Calculations on a neutral oxygen-site vacancy (site 2 of 2) in tetragonal YSi2TaO8 (space group I-4, #82) (24 atoms/cell) with r2SCAN yield a maximum host-atom displacement of 0.221 angstrom.